First-principles data

amorphous oxide of Ga and Zn in the atomic ratio 1:1, Zn atom (neighbours O at 1.95, 1.96 and 2.15 Å; H at 1.64 Å; nearest metal Ga at 2.81 Å; 1.64 Å from the defect) at an O vacancy holding one H (charge -1; as H on metal; the missing O was bonded to 2 Ga and 2 Zn; nearest metals Ga at 1.5 Å, Ga at 1.6 Å, Zn at 1.9 Å, Zn at 2.4 Å and Zn at 2.9 Å) by HSE06 on r2SCAN geometries (remark: such values missed their lab check; a learned potential made the glass; metals trap two of the electrons, and in HSE06 such forms are almost never as stable as charge +1) -> QCC C_Q for Zn-67 22.4 MHz, electric field gradient asymmetry parameter 0.12
amorphous InGaZnO_x (In/Ga/Zn molar ratio 5/1/6), Zn atom (bonded to 5 O at 1.95 to 2.34 Å), undefected host, quenched structure no. 1 by r2SCAN with semicore states (remark: such values missed their lab check; a learned potential made the glass) -> QCC C_Q for Zn-67 -20.9 MHz
amorphous InGaZnO_x (In/Ga/Zn molar ratio 3/1/2), Zn atom (neighbours O at 1.96, 1.96, 1.98 and 2.08 Å; nearest metal In at 2.88 Å; 2.36 Å from the defect) at interstitial H (charge +1; as a hydroxyl; nearest metals Zn at 2.3 Å, Zn at 2.4 Å, In at 2.6 Å, In at 2.6 Å and In at 2.8 Å) by LAK on r2SCAN geometries (remark: such values missed their lab check; a learned potential made the glass) -> QCC C_Q for Zn-67 -20.3 MHz, electric field gradient asymmetry parameter 0.68
amorphous InGaZnO_x (In/Ga/Zn molar ratio 1/3/6), Zn atom (bonded to 4 O; 3.94 Å from the defect) at interstitial H (charge +1; as a hydroxyl; nearest metals Ga at 2.4 Å, In at 2.6 Å, In at 2.6 Å, Zn at 2.7 Å and Zn at 2.9 Å) by r²SCAN (remark: such values missed their lab check; a learned potential made the glass) -> QCC C_Q for Zn-67 15.9 MHz, electric field gradient asymmetry parameter 0.78
amorphous InGaZnO_x (In/Ga/Zn molar ratio 5/1/3), Zn atom (bonded to 4 O; 3.81 Å from the defect) at interstitial H (charge +1; as a hydroxyl; nearest metals Zn at 2.3 Å, Zn at 2.6 Å, In at 2.6 Å, In at 2.6 Å and Ga at 2.8 Å) by LAK on r2SCAN geometries (remark: such values missed their lab check; a learned potential made the glass) -> QCC C_Q for Zn-67 -18.0 MHz
amorphous In-Zn oxide (In:Zn = 1:1), Zn atom (bonded to 5 O; to 4 O without the defect; 3.12 Å from the defect) at an O vacancy holding one H (charge -1; as H on metal; the missing O was bonded to 3 In and 1 Zn; nearest metals In at 1.7 Å, In at 2.3 Å, In at 2.5 Å, In at 2.5 Å and Zn at 3.5 Å) by HSE06 on r2SCAN geometries (remark: such values missed their lab check; a learned potential made the glass; it may ionize in a larger cell; metals trap two of the electrons, and in HSE06 such forms are almost never as stable as charge +1) -> QCC C_Q for Zn-67 -19.0 MHz
amorphous oxide of In and Zn in the atomic ratio 1:3, Zn atom (neighbours O at 1.97, 1.98 and 2.03 Å; H at 1.68 Å; nearest metal Zn at 2.91 Å; 1.68 Å from the defect) at an O vacancy holding one H (charge +1; as H on metal; the missing O was bonded to 1 In and 3 Zn; nearest metals Zn at 2.0 Å, Zn at 2.0 Å, In at 2.4 Å, Zn at 2.4 Å and Zn at 3.2 Å) by HSE06 on r2SCAN geometries (remark: such values missed their lab check; a learned potential made the glass) -> QCC C_Q for Zn-67 12.5 MHz, electric field gradient asymmetry parameter 0.33
amorphous InGaZnO4 (cooled at 270 K/ps), Zn atom (bonded to 4 O at 1.89 to 2.16 Å), defect-free, quenched sample 4 by r²SCAN (remark: such values missed their lab check; a learned potential made the glass) -> QCC C_Q for Zn-67 39.5 MHz, electric field gradient asymmetry parameter 0.31
amorphous oxide of Ga and Zn in the atomic ratio 1:2, Zn atom (bonded to 4 O; 3.54 Å from the defect) at interstitial H (charge -1; as H on metal; nearest metals Zn at 1.6 Å, Zn at 1.6 Å, Zn at 2.6 Å, Zn at 2.8 Å and Zn at 3.5 Å) by LAK on r2SCAN geometries (remark: such values missed their lab check; a learned potential made the glass; usually not the lowest form at this charge; includes a lasting rearrangement of the glass) -> QCC C_Q for Zn-67 -18.0 MHz
amorphous Ga-Zn oxide (Ga:Zn = 2:1), Zn atom (bonded to 4 O at 1.93 to 2.06 Å), defect-free, quenched sample 1 by LAK on r2SCAN geometries (remark: such values missed their lab check; a learned potential made the glass) -> QCC C_Q for Zn-67 16.1 MHz
amorphous Ga-Zn oxide (Ga:Zn = 1:5), Zn atom (bonded to 4 O; 3.58 Å from the defect) at interstitial H (charge +1; as a hydroxyl; nearest metals Ga at 2.3 Å, Zn at 2.6 Å, Ga at 2.7 Å, Zn at 2.9 Å and Zn at 3.1 Å) by r²SCAN (remark: such values missed their lab check; a learned potential made the glass) -> QCC C_Q for Zn-67 -15.9 MHz, electric field gradient asymmetry parameter 0.67
amorphous In-Zn oxide (In:Zn = 1:2), Zn atom (bonded to 3 O; to 4 O without the defect; 2.28 Å from the defect) at an O vacancy holding one H (charge -1; as H on metal; the missing O was bonded to 1 In and 3 Zn; nearest metals In at 1.9 Å, Zn at 1.9 Å, Zn at 2.3 Å, Zn at 2.4 Å and Zn at 3.6 Å) by HSE06 on r2SCAN geometries (remark: such values missed their lab check; a learned potential made the glass; it may ionize in a larger cell; metals trap two of the electrons, and in HSE06 such forms are almost never as stable as charge +1) -> QCC C_Q for Zn-67 21.5 MHz
amorphous InGaZnO_x (In/Ga/Zn molar ratio 4/2/3), Zn atom (bonded to 4 O; 2.47 Å from the defect) at interstitial H (charge -1; as a hydroxyl; nearest metals Zn at 2.5 Å, Zn at 2.5 Å, In at 2.6 Å, In at 2.9 Å and In at 3.0 Å) by r²SCAN (remark: such values missed their lab check; a learned potential made the glass; it may ionize in a larger cell; metals trap two of the electrons, and in HSE06 such forms are almost never as stable as charge +1) -> QCC C_Q for Zn-67 -15.3 MHz, electric field gradient asymmetry parameter 0.61
amorphous In-Ga-Zn oxide (In:Ga:Zn = 1:1:4), Zn atom (bonded to 5 O at 1.94 to 2.21 Å), defect-free, quenched sample 3 by r²SCAN (remark: such values missed their lab check; a learned potential made the glass) -> QCC C_Q for Zn-67 18.2 MHz, electric field gradient asymmetry parameter 0.40
amorphous InGaZnO_x (In/Ga/Zn molar ratio 2/3/1), Zn atom (bonded to 4 O; 3.92 Å from the defect) at an O vacancy holding one H (charge -1; as H on metal; the missing O was bonded to 1 In, 2 Ga and 1 Zn; nearest metals Zn at 1.5 Å, Ga at 1.8 Å, Ga at 2.1 Å, Zn at 2.6 Å and In at 3.6 Å) by LAK on r2SCAN geometries (remark: such values missed their lab check; a learned potential made the glass; metals trap two of the electrons, and in HSE06 such forms are almost never as stable as charge +1) -> QCC C_Q for Zn-67 18.1 MHz
amorphous In-Ga-Zn oxide (In:Ga:Zn = 2:1:2), Zn atom (bonded to 4 O at 1.95 to 2.20 Å), defect-free, quenched sample 3 by r²SCAN (remark: such values missed their lab check; a learned potential made the glass) -> QCC C_Q for Zn-67 27.6 MHz, electric field gradient asymmetry parameter 0.28
amorphous In-Ga-Zn oxide (In:Ga:Zn = 1:1:2), Zn atom (bonded to 4 O; 3.17 Å from the defect) at an O vacancy (charge 0; the missing O was bonded to 1 Ga and 2 Zn; nearest metals Ga at 1.5 Å, Zn at 1.6 Å, Zn at 1.7 Å, Zn at 3.2 Å and Ga at 3.3 Å) by LAK on r2SCAN geometries (remark: such values missed their lab check; a learned potential made the glass) -> QCC C_Q for Zn-67 -24.5 MHz